Computed values

Within r2SCAN+U, the iron palladium platinum oxide FePdPt2O6 (Cmmm) is found to have a magnitude of the Fe spin magnetic moment with spin-orbit coupling of 3.54 μB.

NiPt7Cu4 intermetallic (P-3m1) was studied in DFT (r2SCAN), where its magnitude of the Ni spin magnetic moment with spin-orbit coupling equals 1.05 μB and its total spin moment (SOC included) equals 1.46 μB per formula unit.

Within DFT (r2SCAN), WMnB2 (Amm2) is found to have a magnitude of the Mn spin magnetic moment with spin-orbit coupling of 2.60 μB.

Within r2SCAN+rVV10, the thallium manganese tin telluride Tl2MnSnTe4 (I-42m) is found to have a magnitude of the Mn spin magnetic moment with spin-orbit coupling of 4.39 μB.

the potassium cobalt actinium fluoride K2Co3AcF12 (R-3) was studied in r2SCAN+U, where its magnitude of the Co spin magnetic moment with spin-orbit coupling equals 2.82 μB and its total spin moment (SOC included) equals 9.99 μB per formula unit.

Within DFT (r2SCAN), RhPt2Zn intermetallic (P4/mmm) is found to have a magnitude of the Rh spin magnetic moment with spin-orbit coupling of 0.91 μB and a magnitude of the Pt spin magnetic moment with spin-orbit coupling of 0.23 μB.

NaCl-type neptunium monoantimonide was studied in r2SCAN+rVV10, where its magnitude of the Np spin magnetic moment with spin-orbit coupling equals 3.61 μB and its total spin moment (SOC included) equals 3.82 μB per formula unit.

CsMn2PuCl8 (R-3) was studied in r2SCAN+U+rVV10, where its magnitude of the Mn spin magnetic moment with spin-orbit coupling equals 4.26 μB and its magnitude of the Pu spin magnetic moment with spin-orbit coupling equals 4.56 μB.